r2SCAN+SOC gives the (100) surface plane of MoPd7 intermetallic [No. 139] (3.9 Å thick film) a work function of 4.90 eV.
PBE0 predicts that neutral interstitial Zn in Zn6SSe2Te3 [No. 156] (calculated in a cell of 36 atoms) has a calculated widest gap near the Fermi level of 2.179 eV and a calculated gap between filled and empty levels of 2.179 eV.
r2SCAN+D4+SOC predicts that Au incorporated on the Ag sublattice in CaAg2Zn2 intermetallic [No. 139] (substitution level 1/10) has a substitution energy of -0.74 eV.
HSE12s gives the BaAg2SiS2Te2 (100) surface [No. 5] (7.1 Å thick film) an electron affinity of 3.28 eV.